First-principles data

r2SCAN predicts that MoCd4 (Im-3m) (remark: without LO-TO splitting) has a highest zone-center phonon of 215 cm-1. PBEsol predicts that the Ag-Zr-Ta compound AgZrTa (Cmme, orthorhombic) (remark: without LO-TO splitting) has a highest zone-center phonon of 180 cm-1. HSEsol gives CsRb2BiF6 (cesium rubidium bismuth fluoride) (R3, rhombohedral) (+0.5% biaxial strain in the (0001) plane) a theoretical smallest direct gap of 6.207 eV, an energy relative to the unstrained cell of 0.171 meV/atom and a mean in-plane stress, positive in tension of 0.234 GPa. GW (G0W0 from r²SCAN) gives CaNa2SSiTe3 (Cm, monoclinic) (on the lattice of CaAg2SiSTe3) a theoretical band gap of 3.13 eV. MACE-MPA-0 (machine-learned potential) predicts that BiTaO4 (bismuth tantalum oxide) (P2/c, monoclinic) has a formation energy of -2.41 eV/atom. r2SCAN predicts that CsLuSeTe (R3m) has a volume of 34.9 Å³/atom. PBEsol predicts that BaAgInGa2 (Imm2) has a volume of 23.8 Å³/atom. PBEsol predicts that Ge2PbSi7 (R3m, rhombohedral) (remark: without LO-TO splitting) has a highest zone-center phonon of 476 cm-1. vdW-DF3-opt1 predicts that La3N2S (P-3m1) has a density of states within about 0.2 eV of the Fermi level of 0.234 states/eV per atom. SCAN predicts that InGaAl2P4 (indium gallium aluminum phosphide) (P-4m2, tetragonal) has a volume of 21.6 Å³/atom. HSE06 predicts that BaSrZrS4 (barium strontium zirconium sulfide) (P21/m, monoclinic) (on the lattice of BaSrTiS4) has a theoretical smallest direct gap of 3.233 eV. LDA (VWN) gives the Mg-Pd-Pt compound MgPd3Pt2 (P-3m1, trigonal) a theoretical band gap of 0.00 eV.